| compound | space group | system | measured | theory | remark | result |
|---|---|---|---|---|---|---|
| ε-tantalum(III) nitride | No. 189 | (0001) plane strained biaxially by +0.8% | - | PBEsol | - | near-Fermi-level density of states (DOS, window half-width ≈ 0.2 eV) 0.099 states/eV per atom; elastic strain energy 3.134 meV/atom; average in-plane stress (tensile positive) 5.539 GPa |
| PdNiIn2 | No. 225 | - | - | r²SCAN | - | near-Fermi-level density of states (DOS, window half-width ≈ 0.2 eV) 0.384 states/eV per atom; Fermi-surface average of vF 9.094 10⁵ m/s; arithmetic mean of the Voigt and Reuss shear moduli 34.60 GPa; E_VRH 95.61 GPa; C11 156.0 GPa; C12 123.9 GPa |
| TaRuCo | No. 194 | pressure: 9 GPa | - | PBEsol | - | near-Fermi-level density of states (DOS, window half-width ≈ 0.2 eV) 0.645 states/eV per atom |
| LuZr4 | I4/m | on the lattice of ScZr4 | - | PBEsol | - | near-Fermi-level density of states (DOS, window half-width ≈ 0.2 eV) 1.390 states/eV per atom; Drude plasma energy ħω_p averaged over directions 5.001 eV; unscreened plasma energy in the basal plane 5.001 eV; direction-averaged ρλ 8.130 10⁻¹⁶ Ω m²; bulk resistivity × MFP, basal plane 8.262 10⁻¹⁶ Ω m² |
| Ta2WZrC4 | No. 65 | - | - | HSE06 | - | near-Fermi-level density of states (DOS, window half-width ≈ 0.2 eV) 0.250 states/eV per atom |
| UCdNAs | No. 166 | - | - | LDA | - | near-Fermi-level density of states (DOS, window half-width ≈ 0.2 eV) 1.208 states/eV per atom; spin polarization near the Fermi level 51.97 %; largest local magnetic moment (spin contribution) 0.967 Bohr magnetons |
| Rb2NaCaF6 | Fm-3m | at 3 GPa | - | SCAN+rVV10 | doubtful: a missing or small moment may come from starting with too little spin, or none | near-Fermi-level density of states (DOS, window half-width ≈ 0.2 eV) 1.895 states/eV per atom |
| TaNiCu4 | No. 216 | - | - | r²SCAN | - | near-Fermi-level density of states (DOS, window half-width ≈ 0.2 eV) 0.611 states/eV per atom |
| V6NiPt | No. 200 | - | - | MS1 | - | near-Fermi-level density of states (DOS, window half-width ≈ 0.2 eV) 1.265 states/eV per atom |
| MnP-type PdSi | Pnma | -3% biaxial strain in the (001) plane | - | PBEsol | - | near-Fermi-level density of states (DOS, window half-width ≈ 0.2 eV) 0.287 states/eV per atom; elastic strain energy 19.47 meV/atom; average in-plane stress (tensile positive) -7.204 GPa |
| HfNb2WN4 | No. 25 | - | - | r2SCAN+rVV10 | - | near-Fermi-level density of states (DOS, window half-width ≈ 0.2 eV) 0.183 states/eV per atom |
| Cu2In | No. 63 | - | - | PBEsol+D3 | - | near-Fermi-level density of states (DOS, window half-width ≈ 0.2 eV) 0.279 states/eV per atom |
| Cd2Au3Si | No. 166 | same cell size and shape as Cd2Ni3Si | - | r²SCAN | - | near-Fermi-level density of states (DOS, window half-width ≈ 0.2 eV) 0.166 states/eV per atom |
| Ba2CaAl | P4mm | - | - | r²SCAN | - | near-Fermi-level density of states (DOS, window half-width ≈ 0.2 eV) 1.240 states/eV per atom; Fermi-surface average of vF 2.573 10⁵ m/s; Drude plasma energy ħω_p averaged over directions 2.650 eV; unscreened plasma energy in the basal plane 2.908 eV; ħω_p,c 2.040 eV; direction-averaged ρλ 24.34 10⁻¹⁶ Ω m² |
| Y6InBiO2 | No. 225 | +1% [110] uniaxial strain, lateral dimensions fixed | - | r²SCAN | - | near-Fermi-level density of states (DOS, window half-width ≈ 0.2 eV) 0.899 states/eV per atom; elastic strain energy 0.883 meV/atom; uniaxial stress σ (positive in tension) 1.162 GPa |
| RhMn | No. 221 | same cell size and shape as RhGa | unstrained RhMn (tetragonal CuAu (L1_0) type, P4/mmm): ordered moment 2.3 μB (for Mn, 77 K, neutron diffraction) | r2SCAN+SOC | - | near-Fermi-level density of states (DOS, window half-width ≈ 0.2 eV) 0.788 states/eV per atom; largest local magnetic moment (spin contribution) 3.682 Bohr magnetons; highest atom-resolved orbital moment mL in absolute value 0.017 Bohr magnetons |
| NbCr2 | No. 227 | same cell size and shape as VCr2 | - | MS2 | - | near-Fermi-level density of states (DOS, window half-width ≈ 0.2 eV) 1.004 states/eV per atom; largest local magnetic moment (spin contribution) 0.000 Bohr magnetons |
| LiPd2In | No. 225 | - | - | r2SCAN+D3(BJ)-ATM | - | near-Fermi-level density of states (DOS, window half-width ≈ 0.2 eV) 0.398 states/eV per atom; Fermi-surface average of vF 7.893 10⁵ m/s |
| HfZrGa | No. 194 | - | - | WC | - | near-Fermi-level density of states (DOS, window half-width ≈ 0.2 eV) 0.949 states/eV per atom |
| Cu2Sn2As3Sb | No. 5 | - | - | HSE06 | - | near-Fermi-level density of states (DOS, window half-width ≈ 0.2 eV) 0.348 states/eV per atom |
| C15 TaV2 | - | - | - | HISS | - | near-Fermi-level density of states (DOS, window half-width ≈ 0.2 eV) 1.223 states/eV per atom |
| La3InO | No. 123 | - | - | vdW-DF-cx | - | near-Fermi-level density of states (DOS, window half-width ≈ 0.2 eV) 0.802 states/eV per atom |
| Ti6RuTe2 | No. 189 | - | - | PBEsol+SOC | - | near-Fermi-level density of states (DOS, window half-width ≈ 0.2 eV) 1.078 states/eV per atom |
| NbFePt2 | No. 123 | same cell size and shape as NbZnPt2 | - | r2SCAN+rVV10 | - | near-Fermi-level density of states (DOS, window half-width ≈ 0.2 eV) 0.868 states/eV per atom; Fermi-surface average of vF 2.931 10⁵ m/s; spin polarization near the Fermi level 3.23 %; largest local magnetic moment (spin contribution) 2.926 Bohr magnetons |